* ordered Sc0.5In0.25Al0.25N in No. 6: hybrid DFT (HSE06) computed band gap 2.93 eV
* SrAuPdSi2 in No. 119: hybrid DFT (HSE06) volume 19.1 Å³ per atom